Simulation summary

crystal	symmetry	system	theory	remark	ΔEf [eV]
V6CrGe	Pm-3	neutral Cr vacancy, 32-atom cell, from the pure elements	HSE06 hybrid DFT	doubtful: it includes the strain energy of another functional's geometry	1.9